Computed values

| formula | symmetry | case | method | remark | result |
|---|---|---|---|---|---|
| GeS₂ | P4₂/nmc, No. 137 | - | MS2 | - | hole effective mass (harmonic mean over directions) 1.175 mₑ |
| RbK₂P | Fm3̄m, No. 225 | - | DFT (LDA) | doubtful | hole effective mass (harmonic mean over directions) 0.979 mₑ |
| ordered SnS₁.₆Se₀.₄ | C2/m, No. 12 | - | rVV10 | doubtful | hole effective mass (harmonic mean over directions) 0.918 mₑ |
| MgSiPAs | Cc, No. 9 | - | DFT (LDA) | - | hole effective mass (harmonic mean over directions) 0.278 mₑ |
| SnSSe | C2/m, No. 12 | ultrathin sheet, 1 layer | r2SCAN+D3(BJ) | - | hole effective mass (harmonic mean over directions) 0.414 mₑ |
| CaAg2S2 | P-3m1 | - | PBEsol+SOC | - | hole effective mass (harmonic mean over directions) 0.348 mₑ |
| CsRbScAgF₆ | R3, No. 146 | - | DFT-PBEsol | doubtful | hole effective mass (harmonic mean over directions) 2.377 mₑ |
| Li2SrAsH | Cmcm | - | hybrid DFT (HSE06) | doubtful | hole effective mass (harmonic mean over directions) 0.379 mₑ |
| LiAg₅I₆ | P31m, No. 157 | - | DFT-PBEsol | - | hole effective mass (harmonic mean over directions) 0.508 mₑ; polycrystalline shear modulus in the Voigt-Reuss-Hill approximation 5.82 GPa; VRH Young's modulus 16.34 GPa; frequency of the highest optical mode at Γ in the computed cell 276.2 cm^-1; ΔE_mix vs. P63mc AgI and P63mc LiI 1.130 meV/atom; VRH Poisson's ratio 0.404 |
| K2MnH6 | Fm-3m | - | LDA (VWN) | doubtful | hole effective mass (harmonic mean over directions) 2.780 mₑ |
| BeHg2S3 | Cmc21 | - | optPBE-vdW | - | hole effective mass (harmonic mean over directions) 0.300 mₑ |
| Ta2WMoO11 | R3m | sheet, 2 layers | optB88-vdW | doubtful | hole effective mass (harmonic mean over directions) 1.623 mₑ |